Computed values

crystal; symmetry; system; theory; remark; result
KNO2(001) slab; P21/c; 16.8 Å film; HSE12s; -; calculated smallest direct gap 5.001 eV
AlPt3; Pm-3m; -; optPBE-vdW; -; density of states within about 0.4 eV of the Fermi level 0.616 states/eV per atom
Al4InCo5(101) slab; P4/mmm; 5.6 Å film; HSE06; doubtful: it includes the strain energy of another functional's geometry; surface energy 1.36 J/m²
SnZn2SiAs4(100) slab; I-42m; 8.5 Å film; PBEsol; -; electron affinity 4.79 eV